Simulation summary

rhombohedral Ge$_8$Mg$_7$Pt$_8$Zn$_2$ (R3m) was studied in r2SCAN, for the best-conducting or the mean polarisation (remark: above a zero of ε1 at 2.82 eV that is too damped to count), where its lowest plasmon energy for the most conductive or the average polarisation equals 17.04 eV.

Within DFT (PBEsol), Sr2Pd2GeP (P-6m2) (compare: mixture) is found to have a V$_{PBEsol}$ of 22.65 Å^3/atom and an energy of formation ΔE$_f$ (GGA-PBEsol) of -0.856 eV per atom.

monoclinic AgCrS$_4$Ti (P2/m) was studied in r2SCAN+rVV10, where its DOS effective mass of electrons m$_{de}$ equals 1.13 m₀, its minimum directional electron effective mass equals 0.24 m₀, its electron effective mass in the heaviest direction equals 17.93 m₀, its interband spacing to the next-higher band at the electron band edge equals 0.09 eV, its hole density-of-states effective mass equals 0.38 m₀ and its smallest principal effective mass of holes equals 0.14 m₀.

Within r2SCAN, from the Fermi surface, CsRhCd4As2 (P4/mmm) is found to have a mean free-carrier plasma frequency ω$_{pl}$ of 2.44 eV.

Within DFT (r2SCAN), tetragonal Cr$_2$NaO$_8$Y (I-4m2) is found to have a mean atomic volume of 13.2 Å^3/atom.

Within Boltzmann transport at a constant relaxation time (r2SCAN's bands fitted to HSE06's, with spin-orbit coupling), cubic Cu$_3$S$_4$Sb (P-43m) (temperature: 300, bands: hse06, doping: 19) is found to have a thermoelectric power from the band structure alone for 10¹⁹ electrons/cm³ at room temperature of -267 μV K⁻¹, a conductivity effective mass m*$_c$ for 10¹⁹ cm⁻³ n-type doping at room temperature of 0.62 m₀, an n-type complexity factor N$_v$*K* at room temperature and n = 10¹⁹ cm⁻³ of 1.4, a doping-optimized n-type power factor at room temperature for a 10 fs scattering time of 5.6 μW/(cm K²), a maximum n-type power factor along the best axis at room temperature (τ = 10 fs) of 5.6 μW/(cm K²) and a best-to-worst-axis S²σ ratio at room temperature, at the electron concentration that maximises the best-axis S²σ of 1.0.

tetragonal BiHgIO$_2$ (P4mm) was studied in r2SCAN, averaged at 300 K, where its average effective mass of holes equals 1.32 m₀.

Within DFT (r2SCAN), RaGaSiH (P3m1) (remark: with a line 98% as strong at 892 cm⁻¹) is found to have a position of the strongest IR band of 1210 cm-1.

Within hybrid DFT (HSE06), Mg2H2Te (P-3m1) is found to have a total magnetic moment per atom of 0.00 Bohr magnetons per atom.

orthorhombic AsTeZr (Immm) was studied in vdW-DF3-opt2, where its total magnetic moment per atom equals 0.00 Bohr magnetons per atom.

monoclinic BrCl$_2$GeRb (P2$_1$/m) was studied in r2SCAN+rVV10, where its enthalpy of formation equals -1.45 eV per atom.

Within DFT (r2SCAN), triclinic Ba$_2$Nb$_3$O$_{12}$V (P1) is found to have an ε$_s$ of 30.8.